First-principles data

The reaction O-[C4H12NSi]* + HfCp(OMe)3 → O-Hf(C5H5)(OMe)2* + [C4H12NSi]OMe (HfCp(OMe)3 = (cyclopentadienyl)trimethoxohafnium) at a full inhibitor layer of bis(dimethylamino)dimethylsilane (bound by SiMe2(NMe2)2 + H* → SiC4H12N* + C2H7N; 2.1 per nm²) on a-SiO2 with an OH site density of 4.1 sites/nm² (1.45 nm² cell, gas at 10 Pa) was studied in transition-state theory on HSE06-D3(BJ)//r2SCAN+rVV10 (remark: not checked against measurements; an unconfirmed saddle; one patch of a glass that a learned potential made; the slab has a lower form; with estimated vibrations), where its log10 of the rate constant from the adsorbed state in s⁻¹ at 250 °C equals -8.8.